Within PET-MAD-S 1.6 (machine-learned potential), a sheet of HfSTe (remark: without LO-TO splitting) is found to have a highest zone-center phonon of 282 cm⁻¹.